Computed values

r2SCAN gives Bi on Cd's site in zinc-blende CdTe in F-43m (in its lowest form at each charge) (remark: not checked against measurements) a relaxation volume in charge state +1 with the Fermi level at the valence band maximum of 23.8 Å3, a relaxation volume (charge state +1, electron reservoir at the CBM) of 36.5 Å3, a strain derivative of the defect formation energy, dE_f/dε, for biaxial tension in the (001) plane, q = +1, E_F at the VBM of -39 meV/% and a strain coefficient of the formation energy for uniaxial stress along [110], tension positive, charge state q = +1, E_F = VBM of -20 meV/%.
PBEsol on HSE06 geometries gives a Ge_Si-Ga_Si pair in alpha-quartz O2Si in No. 154 (charge 0, spin 1/2, about C1 symmetry, nucleus: Ge with 4 O at 1.71 to 1.81 Å, part of the defect, 1.81 Å from the atom with the most spin) (remark: HSE06, which gave the structure, may spread the hole too far) a ⁷³Ge quadrupolar coupling constant of -23.4 MHz and a spin-up minus spin-down electron count in the atom's Voronoi cell of -0.007 electrons.
rev-vdW-DF2//r²SCAN+rVV10 gives XeF2 adsorbed on the hydroxylated monoclinic HfO2 (001) surface (7.6 bridging OH/nm²) (0.95 intact molecules per nm²) (remark: not checked against measurements; at best metastable, as a reacted form is lower in r2SCAN+rVV10) an adsorbate binding energy E_b (more negative = stronger binding) of -0.63 eV.
HISS predicts that interstitial F in amorphous InGaZnO4 of low density (5.53 g/cm³) (mean over sites) (remark: a learned potential made the glass; not checked against measurements; a lower hop is often missed; one hop doesn't show how mobile it is) has a smallest single-hop migration energy barrier for F at charge -1 of 1.18 eV.
r²SCAN ΔSCF on r²SCAN+rVV10 geometries predicts that an N atom (bonded to 2 H, and to 2 W of the surface) of intact adsorbed NH2 on pristine W(110) (surface coverage 0.88 nm⁻²) (remark: its lab check passed, but had no case like this; at best metastable, as a reacted form is lower) has a N 1s BE (vs. E_F, one-point calibration to experiment) of 398.18 eV.
r2SCAN predicts that the Cl-N pair (Cl off-centre on a vacant Ru site and interstitial N) in Ru in P63/mmc (96-site supercell, 3.52 Å apart, sharing no host neighbours, Cl beside 3 Ru, N beside 6 Ru) (remark: not checked against measurements; may include binding to the vacancy beside Cl; the interaction reaches far, so further shells and periodic images may matter) has a binding energy (positive for attraction) of 0.307 eV.
HSE06 on r²SCAN geometries predicts that an O atom (bonded to 4 Zn; 2.89 Å from the defect) at an O vacancy holding two H (charge 0; as two H on metals; the missing O was bonded to 4 Zn; nearest metals Zn at 1.7 Å, Zn at 2.0 Å, Zn at 2.5 Å, Zn at 3.1 Å and Zn at 3.4 Å) in amorphous In-Zn oxide (In:Zn = 1:3) (remark: such values missed their lab check; a learned potential made the glass; includes a lasting rearrangement of the glass) has a C_Q(¹⁷O) of 1.82 MHz.
DD-r²SCAN predicts that a Te_O center in bixbyite In2O3 in No. 206 (M_tot = 0 μ_B at q = +4, M_tot = 1 μ_B at q = +3) (remark: it has rearranged away from the named sites; one charge is never the lowest (negative U); the host also self-traps holes; such values missed their lab check) has a spectral width of the emission at T = 0 K (h⁺ capture, initial q = +3) of 0.44 eV.
HSE06 predicts that oxygen vacancy with incorporated hydrogen near the interface between amorphous ZrO2 and the amorphous Al2O3 beneath it (0.1 angstroms inside the Al2O3 (amorphous) from interface 1) (remark: one site in one model; a metastable level; the passivant doesn't stay bonded at the defect; the defect moves or rebonds away from this site; a nearby site is lower; a lower state of another sort isn't counted; includes a wider rearrangement of the stack; this method missed its lab check) has a (+2/+1) charge transition level above the a-ZrO2 VBM of 2.66 eV.
HSE06 gives interstitial Cl near the interface of amorphous HfO2 on amorphous In3GaZn2O8 (0.3 Å into the amorphous In3GaZn2O8 from interface 2, bonded to 1 O + 1 Zn at charge +1, bonded to 2 Hf + 1 Zn at charge -1) (remark: one site in one model) a total spin moment in charge state +1 of 0.00 μB, a closest-neighbor bond length of the Cl atom, to O, charge state +1 of 1.684 Å and an IAO charge on the chlorine atom (q = +1) of 0.31 e.
RPBE on r²SCAN+rVV10 geometries predicts that Ti (single atom) / free-standing pristine 1L 1T-PtS2 (remark: not checked against measurements; may not be converged; a trap on the path costs more to leave) has a penetration barrier through the sheet from the landing site of 0.38 eV.
RPBE//rev-vdW-DF2 gives the reaction Cu(acac)2(g) + 4 AlCl3(g) → Cu(s) + 4 AlCl(g) + 3 C2H2(g) + 4 CO(g) + 8 HCl(g) (acac: acetylacetonate) (remark: this method missed its lab check, putting depositions too far uphill) a ΔE_elec of reaction of 23.98 eV, a reaction free energy ΔG(T = 200 °C, p_i = 1 bar for each gas) of 12.58 eV, a reaction free energy ΔG(T = 300 °C, p_i = 1 bar for each gas) of 10.52 eV and a reaction free energy ΔG(T = 400 °C, p_i = 1 bar for each gas) of 8.45 eV.